gaseous SePhCl, name: chloro(phenyl)selenium by ωB97M-V//ωB97X-D3(BJ) → ΔE for cation relaxation from the neutral equilibrium structure -0.47 eV, anion relaxation energy (E_relaxed − E_neutral geometry) -1.19 eV
gaseous MnCp(CO)(PF3), name: carbonyl(cyclopentadienyl)(trifluorophosphine)manganese by ωB97M-V//ωB97X-D3(BJ) (remark: a ground state's spin is unsure) → ΔE for cation relaxation from the neutral equilibrium structure -0.44 eV, anion relaxation energy (E_relaxed − E_neutral geometry) -0.40 eV
gaseous Hf(OMe)4(PMe3), name: tetramethoxo(trimethylphosphine)hafnium by ωB97M-V//ωB97X-D3(BJ) → ΔE for cation relaxation from the neutral equilibrium structure -1.21 eV
gaseous GaMe2(iPr-amd), name: (N,N'-diisopropylacetamidinato)dimethylgallium by ωB97M-V//ωB97X-D3(BJ) → ΔE for cation relaxation from the neutral equilibrium structure -0.29 eV
gaseous P(NEt2)2(OH), name: bis(diethylamino)(hydroxy)phosphine by ωB97M-V//ωB97X-D3(BJ) → ΔE for cation relaxation from the neutral equilibrium structure -0.32 eV
gaseous LaH(tBu)2, name: bis(tert-butyl)hydridolanthanum by ωB97M-V//ωB97X-D3(BJ) → ΔE for cation relaxation from the neutral equilibrium structure -0.92 eV, E(anion, rearranged minimum) − E(anion, neutral geometry) -0.22 eV